Q: What does r2SCAN+rVV10 give for one H2O molecule in organosilicate glass (SiCOH) with CH2 as a quarter of its bridges (modelled as Si32C16O48H32) (at one cell's lowest site, centred 2.35 Å from the nearest atom of the undisturbed glass, closest contact H to O 2.20 Å) (remark: not checked against measurements; the glass is a bond-switching model)?
A: The solution energy (relative to the free gas, negative if bound) is -0.60 eV and the solution-energy zero-point correction ΔE_ZPE is 0.07 eV.

Task: estimate the r2SCAN+rVV10 result for tetragonal (P42/nmc) ZrO2 with Sn on 37.5% of the cation sites (stress-free, one quasi-random Zr20Sn12O64 cell).
Answer: volume per cation site 34.40 Å3

Task: estimate the ωB97M(2)//PBE0-D3(BJ) result for the gas-phase reaction Al(CH3CH(CH2)CH3)I2 → AlHI2 + CH3C(CH2)CH3 (remark: the same calculation in ωB97M-V missed its lab check).
Answer: ΔH_298K of reaction 117.1 kJ/mol

Q: What does transition-state theory on RPBE//r2SCAN+rVV10 give for the reaction O-H* + HfCl4 → O-HfCl3* + HCl (first ligand exchange) on hydroxylated monoclinic ZrO2(-111) with 4.5 bridging OH/nm² (A = 1.33 nm² per surface cell) (remark: r2SCAN+rVV10 missed its lab check on barriers; a more strongly bound state lies off this path; the products lie above the transition state)?
A: The log10 of the rate constant in s⁻¹ from the adsorbed state at 100 °C is -1.7, the log10 of the rate constant in s⁻¹ from the adsorbed state at 200 °C is 1.2, the log10 of the rate constant in s⁻¹ from the adsorbed state at 300 °C is 3.1 and the log10 of the rate constant in s⁻¹ from the adsorbed state at 400 °C is 4.5.